Simulation summary

Task: estimate the transition-state theory on rev-vdW-DF2//r²SCAN+rVV10 result for the reaction [C5H7O2]* + Ru(tmm)(CO)3 → [C5H7O2]Ru(tmm)(CO)2* + CO (Ru(tmm)(CO)3 = tricarbonyl(trimethylenemethane)ruthenium) at a full inhibitor layer of acetylacetone (enol) (bound by Hacac + OH* → C5H7O2* + H2O; 2.0 per nm²), less one molecule per cell, on amorphous TiO2 with 4.1 OH per nm² (1.46 nm² cell, gas at 10 Pa) (remark: not checked against measurements; an unconfirmed saddle; one patch of a glass that a learned potential made; with estimated vibrations).
Answer: log10 of the rate constant of the reaction from the adsorbed state in s⁻¹ (250 °C) -6.4

Task: estimate the ωB97M-V//ωB97X-D3(BJ) result for the gas-phase unimolecular decomposition of the LuBr2 cation to LuBr + Br⁺ (remark: not checked against measurements).
Answer: dissociation energy at 0 K 8.46 eV

Q: What does scalar-relativistic r²SCAN give for an isolated system of one neutral boron atom and one neutral tantalum atom (lowest electronic state found)?
A: The highest occupied orbital energy (0.45 Å apart) is -4.29 eV, the highest occupied orbital energy (0.5 Å apart) is -3.75 eV, the highest occupied orbital energy (0.6 Å apart) is -3.09 eV, the highest occupied orbital energy (0.7 Å apart) is -2.88 eV, the highest occupied orbital energy (0.8 Å apart) is -2.79 eV and the highest occupied orbital energy (0.9 Å apart) is -3.75 eV.

Task: estimate the HSE06 hybrid DFT result for V_O with added H near the a-Al2O3/a-InGaZn4O7 interface (2.2 Å into the amorphous InGaZn4O7 from interface 1) (remark: one site in one model; a metastable level; the passivant doesn't stay bonded at the defect; this method missed its lab check).
Answer: transition level above valence band of amorphous InGaZn4O7 (+2/+1) 1.45 eV

Task: estimate the HISS result for Ge_Ga with added H near the a-HfO2/a-InGa3Zn2O8 interface (3.3 Å into the amorphous InGa3Zn2O8 from interface 1) (remark: one site in one model; includes a wider rearrangement of the stack; not checked against measurements).
Answer: passivation reaction energy (negative if exothermic) exchanging atoms with H2 molecules (Fermi level at mid-gap of amorphous InGa3Zn2O8) -2.07 eV

Task: estimate the optB88-vdW//r²SCAN+rVV10 result for the reaction N-H* + TiI4 → N-TiI3* + HI on amorphous Si3N4 with 4.3 NH2 and 4.3 NH per nm² (1.16 nm² cell) (remark: r2SCAN+rVV10 missed its lab check on barriers; its edge-sharing tetrahedra may be unusually reactive; one patch of a glass that a learned potential made; the slab has a lower form).
Answer: activation barrier (from the adsorbed state) 0.50 eV, transition-state energy (relative to the separated reactants) -0.83 eV and largest barrier from a minimum on the path itself 0.77 eV

Task: estimate the r2SCAN meta-GGA result for an O atom (bonded to 1 In and 2 Ga; 2.56 Å from the defect) at an O vacancy holding two H (charge 0; as two H on metals; the missing O was bonded to 2 In and 1 Ga; nearest metals Ga at 1.8 Å, In at 2.1 Å, In at 2.4 Å, Ga at 3.4 Å and Zn at 3.5 Å) in amorphous 3:1:2 indium-gallium-zinc oxide (remark: not checked against measurements; a learned potential made the glass; with the core hole its sign may differ).
Answer: initial-state O 1s binding-energy shift (relative to its element's mean in the defect-free film) 0.49 eV and initial-state O 1s binding-energy shift (relative to the same atom without the defect) 0.05 eV

Q: What does PBEsol ΔSCF on r²SCAN+rVV10 geometries give for an N atom (bonded to 3 C and Al) of intact adsorbed AlH3(NMe3) on Ru(0001)-p(2×2)-O (θ = 1/4, hcp sites) (coverage 0.99 per nm²) (remark: not checked against measurements; at best metastable, as a reacted form is lower; the hole is probably overscreened in this small cell)?
A: The core-level N 1s binding-energy shift (relative to N bonded to 3 C and Al in gaseous AlH3(NMe3), after adding the adsorbate-free surface's work function) is -1.11 eV.

Q: What does harmonic transition-state theory on optB88-vdW//rev-vdW-DF2 give for the surface reaction Al(CH3CH(CH2)CH3)3I(ads) → Al(CH3CH(CH2)CH3)3(ads) + I(ads) on Al3Ti(110) with Al termination (remark: the same calculation in rev-vdW-DF2 missed its lab check on barriers; no saddle was found on the path)?
A: The log10 of the forward rate constant in s⁻¹ (200 °C) is 11.5, the log10 of the forward rate constant in s⁻¹ (300 °C) is 12.1, the log10 of the forward rate constant in s⁻¹ (400 °C) is 12.4 and the log10 of the backward rate constant in s⁻¹ (300 °C, per site at unit coverages) is 12.6.

Task: estimate the LAK + a wind-force scattering model result for the hop of a host Ti atom into an adjacent Ti vacancy in TiSi2 in Fddd, no. 70 (3.19 Å jump with fractional vector 0.25, 0.25, -0.25, with a the shortest axis and c the longest) (remark: the same calculation in r2SCAN missed its lab check; its sign is often wrong in transition metals).
Answer: electron-wind coefficient K, the wind's effective charge times the resistivity (negative if pushed along the electron flow) (current along the jump) -397 μΩ cm

Q: What does r2SCAN meta-GGA give for an O atom (bonded to 1 In, 2 Ga and 1 Zn; 2.73 Å from the defect) at interstitial H (charge -1; as H on metal; nearest metals Ga at 1.6 Å, Zn at 2.4 Å, Ga at 3.3 Å, Zn at 3.4 Å and Zn at 3.5 Å) in low-density amorphous InGaZnO4 (4.75 g/cm³) (remark: such values missed their lab check; a learned potential made the glass; usually not the lowest form at this charge)?
A: The quadrupole coupling C_Q of ¹⁷O is 2.51 MHz and the field-gradient asymmetry η is 0.49.

Task: estimate the r²SCAN+rVV10 result for one CO2 molecule in organosilicate glass (SiCOH) with CH3/Si = 2/3 (Si27C18O45H54 model) (at one cell's bottleneck, centred 1.95 Å from the nearest atom of the undisturbed glass, closest contact O to H 2.27 Å) (remark: the glass is a bond-switching model).
Answer: length of the hop over the barrier 2.0 Å, largest net move of an atom of the glass in the hop over the barrier 0.8 Å, barrier of that single hop from its shallower side (at coarser settings) 0.03 eV and barrier of that single hop from its deeper side (at coarser settings) 0.14 eV

Q: What does GGA-PBEsol give for perovskite CdZrO3 (stress-free, space group R3c, pseudocubic axes a ≤ b ≤ c) (remark: not checked against measurements)?
A: The mean bond angle at the anions that join octahedra is 144.0 degrees and the largest deviation of a cell angle from 90° is 2.6 degrees.

Q: What does transition-state theory on r²SCAN+rVV10 give for the reaction Si-N + H2O → Si-OH + H-N of one molecule with one Si-N bond in amorphous-phase Si4O5N2 (at one 1.84 Å bond picked for a low transition state and for a low product, with the attacked Si bonded to 3 O and 1 N, and the leaving N to 3 Si at angles of 110° and 142° to the bond) (remark: not checked against measurements; a learned potential made the glass; may be several orders of magnitude too high; rough, as the saddle's unstable mode wasn't resolved; no tunnelling or back reaction)?
A: The log10 of the rate constant in s⁻¹ (once the molecule is beside the bond, 25 °C) is 8.8 and the log10 of the rate per bond in s⁻¹ (in equilibrium with the gas at 1 bar, 25 °C) is 3.0.

Q: What does B3LYP-D4/C-PCM give for the second intermediate in the aqueous cleavage of the Si-H bond of Si(SiH3)F2-H (a cluster model of silicon) by HF2⁻ (3 further explicit waters, etchant at 1 mol/L, associative path; at this point: adduct)?
A: The Si-H distance (bond to the leaving group) is 1.501 Å.

Task: estimate the r²SCAN+rVV10 result for single Ru atom on freestanding pristine monolayer WSe2 in the 1H phase (remark: not checked against measurements; assumes that the spin changes freely).
Answer: barrier to pass through the sheet from where it lands 1.59 eV

Task: estimate the rev-vdW-DF2 result for solid Ru(C7H7O)(C5H5) (C7H7O has SMILES CC([O-])=C1C=CC=C1) (molecular crystal, space group P21/c, 4 formula units per primitive cell).
Answer: density 1.872 g/cm³ and lattice constant along the unique axis 13.473 Å

Q: What does r²SCAN+rVV10//rev-vdW-DF2 give for CHCC(O)CHCCC* → CHCC(O)CHC* + C2* on Ir(211) (remark: not checked against measurements)?
A: The reaction energy (each species adsorbed separately) is -0.88 eV.

Q: What does CCSD(T)//ωB97X-D3(BJ) give for the gas-phase dissociation BH(OiPr) → BH + OiPr (remark: not checked against measurements)?
A: The bond dissociation energy at 0 K is 5.08 eV.

Q: What does HSE06 on r²SCAN+rVV10 geometries give for Gd-doped monoclinic Hf0.5Zr0.5O2 (P21/c) with Gd on 6.25% of cation sites and charge-compensating vacancies on 1.56% of O sites (clamped to the polar phase's (111) plane at +2% biaxial strain, in its own lowest orientation, one quasi-random Hf15Zr15Gd2O63 cell) (remark: not checked against measurements)?
A: The energy relative to the polar Pca21 film is 4.3 meV per formula unit.

Q: What does B3LYP-D4/C-PCM give for the second transition state in the aqueous cleavage of the Si-O bond of SiF3-OSiF3 (a cluster model of SiO2) by HF (3 further explicit waters, etchant at 1 mol/L, associative path; at this point: Si-O forms)?
A: The Si-O distance (bond to the leaving group) is 1.696 Å, the magnitude of the imaginary frequency is 57 cm-1, the Si-O distance (forming bond) is 2.948 Å and the angle between the forming bond and the bond to the leaving group is 74 degrees.

Q: What does ωB97X-D3(BJ) give for gaseous F3NO⁺ (doublet, in loosely held pieces, cation of: trifluoramine oxide)?
A: The lowest Hirshfeld spin population on one F atom is 0.00 and the highest Hirshfeld spin population on one F atom is 1.

Task: estimate the HSE06-D3(BJ)//r²SCAN+rVV10 result for the reaction tBuCOOH → O2CtBu* + H* (by O-H scission; tBuCOOH = pivalic acid) on amorphous Al2O3 with 7.2 OH/nm² (1.11 nm² cell) (remark: not checked against measurements; one patch of a glass that a learned potential made; the slab has a lower form).
Answer: reaction energy (from the separated reactants to the adsorbed products, with the surface annealed) -1.60 eV

Task: estimate the ωB97M-V//ωB97X-D3(BJ) result for the dissociative attachment process e + CHFBr2 → F⁻ + CHBr2 in the gas phase (remark: not checked against measurements).
Answer: thermochemical threshold energy at 0 K 1.30 eV